Calculated properties

[PBEsol] Cs2SrMnBr6 in #164, (10-10) surface, film thickness 20.0 Å: CBM depth below vacuum = 2.9 eV
[HISS] BaCoTe2O8 in #12, (100) surface, film thickness 12.7 Å: CBM depth below vacuum = 4.4 eV
[LDA] PbSnO3 in #12, (100) surface, film thickness 18.8 Å: CBM depth below vacuum = 4.7 eV
[PBEsol] Cs2TlSb in #11, (010) surface, film thickness 7.1 Å: CBM depth below vacuum = 2.0 eV
[PBEsol] ScBiO3 in #14, (001) surface, film thickness 7.5 Å: CBM depth below vacuum = 2.6 eV
[HISS] BaVF6 in #166, (11-20) surface, film thickness 7.4 Å: CBM depth below vacuum = 4.9 eV
[BEEF-vdW] RhTaO4 in #13, (001) surface, film thickness 7.7 Å: CBM depth below vacuum = 5.9 eV
[LDA] RbScTe2 in #166, (11-20) surface, film thickness 6.4 Å: CBM depth below vacuum = 3.4 eV
[r2SCAN] MgHgO2 in #15, (001) surface, film thickness 10.7 Å: CBM depth below vacuum = 3.4 eV
[HSE06] LiCl in #136, (001) surface, film thickness 11.8 Å: CBM depth below vacuum = 1.3 eV
[PBEsol] CaAl2Se4 in I422, (100) surface, 11.2 Å film: CBM depth below vacuum = 3.4 eV
[r2SCAN] BeCd3S4 in I-42m, (100) surface, 5.6 Å film: CBM depth below vacuum = 5.1 eV